## ReSSe (space group P-6m2)
PBE results
density of states within about 0.2 eV of the Fermi energy: 0.869 states/eV per atom

## tetragonal Au3Co3Ru2 (space group P4mm), +2% uniaxial strain along [100]
MS2 results
remark: doubtful: the cells may be in different spin or electronic states, so their differences needn't come from the stated change
density of states within about 0.2 eV of the Fermi energy: 0.765 states/eV per atom
DOS spin polarization near EF: -22.31 %
highest spin moment of any atom: 2.091 μ_B

## hcp Li (space group P63/mmc)
PBEsol results
density of states within about 0.2 eV of the Fermi energy: 0.488 states/eV per atom
Fermi velocity averaged over the Fermi surface: 7.628 10⁵ m/s

## hexagonal NbP (niobium monophosphide) (space group P6_3/mmc)
AM05 results
density of states within about 0.2 eV of the Fermi energy: 0.636 states/eV per atom
Fermi velocity averaged over the Fermi surface: 3.675 10⁵ m/s

## rocksalt gallium monoarsenide
SCAN results
density of states within about 0.2 eV of the Fermi energy: 0.527 states/eV per atom
Fermi velocity averaged over the Fermi surface: 9.758 10⁵ m/s
Hill shear modulus: 27.02 GPa
modulus of elasticity (Hill average): 73.15 GPa
energy difference ΔE with respect to the wurtzite phase: 368.1 meV atom⁻¹
experiment: GaAs (F-43m): shear modulus = 46.6 GPa, Young's modulus = 117 GPa

## tetragonal ZrNbBa2O6 (space group P4/mmm), on the lattice of Pb2NbZrO6
LAK results
density of states within about 0.2 eV of the Fermi energy: 0.237 states/eV per atom

## Cu3Pb (space group P-6m2), on the lattice of Cu3Ge
PBEsol results
density of states within about 0.2 eV of the Fermi energy: 0.287 states/eV per atom
Fermi velocity averaged over the Fermi surface: 9.933 10⁵ m/s

## orthorhombic AuNi4Co2Fe (space group Pmm2), -1% biaxial strain in the (100) plane
PBEsol results
density of states within about 0.2 eV of the Fermi energy: 1.016 states/eV per atom
DOS spin polarization near EF: -68.21 %
highest spin moment of any atom: 2.645 μ_B
strain energy: 1.921 meV atom⁻¹
average in-plane normal stress (+ tensile, − compressive): -2.751 GPa

## rhombohedral BiFeO3 (bismuth iron oxide) (space group R3c)
LDA results
remark: not the ground state
density of states within about 0.2 eV of the Fermi energy: 0.588 states/eV per atom
DOS spin polarization near EF: -52.47 %
highest spin moment of any atom: 3.044 μ_B
experiment: ordered moment = 3.75 μB (R3c, for Fe)

## MoAg (space group Cmmm), -2.4% biaxial strain in the (010) plane
PW91 results
remark: doubtful: it relaxed to a cell whose proportions differ from the given one's by over 8%
density of states within about 0.2 eV of the Fermi energy: 0.741 states/eV per atom
Fermi velocity averaged over the Fermi surface: 5.348 10⁵ m/s
strain energy: 11.76 meV atom⁻¹
average in-plane normal stress (+ tensile, − compressive): -5.122 GPa

## monoclinic Al4Ni (space group C2/m), at 10 GPa
rev-vdW-DF2 results
density of states within about 0.2 eV of the Fermi energy: 0.335 states/eV per atom

## Fe2Co3Ni3 (space group Pmmm), +1.5% biaxial strain in the (001) plane
PBE results
density of states within about 0.2 eV of the Fermi energy: 0.826 states/eV per atom
DOS spin polarization near EF: -61.71 %
highest spin moment of any atom: 2.753 μ_B
strain energy: 3.855 meV atom⁻¹
average in-plane normal stress (+ tensile, − compressive): 3.640 GPa

## B27 titanium monosilicide, +1.6% uniaxial strain along [010], other dimensions held
r2SCAN results
density of states within about 0.2 eV of the Fermi energy: 0.279 states/eV per atom
strain energy: 2.981 meV atom⁻¹
stress along the uniaxial loading direction (positive for tension): 4.426 GPa

## tetragonal AlCuCoTi (space group P4mm)
WC results
density of states within about 0.2 eV of the Fermi energy: 0.697 states/eV per atom
Fermi velocity averaged over the Fermi surface: 3.023 10⁵ m/s

## In2Te3, sheet
rSCAN results
density of states within about 0.2 eV of the Fermi energy: 0.289 states/eV per atom

## orthorhombic WMo (space group Cmmm)
PBEsol results
density of states within about 0.2 eV of the Fermi energy: 0.531 states/eV per atom
Fermi velocity averaged over the Fermi surface: 7.786 10⁵ m/s